{"compound": "Si(001) surface with 2 added F and 1 added O (configuration 158006)", "method": "r²SCAN", "total energy change from the initial state [eV]": -2.59}